{"compound": "PoO2", "space_group": "Fm-3m", "method": "r2SCAN", "position of the strongest Raman peak above 50 cm⁻¹ [cm^-1]": 465, "differential Raman cross-section per unit volume of the most intense peak above 50 cm⁻¹ [10⁻⁹ per cm and steradian]": 34.2, "total Raman scattering efficiency above 50 cm⁻¹ (excluding LO modes) [10⁻⁹ per cm and steradian]": 34.2, "area fraction of the strongest peak in the Raman spectrum [%]": 100, "highest zone-centre vibrational wavenumber excluding the longitudinal-optical (LO) shift [cm^-1]": 465}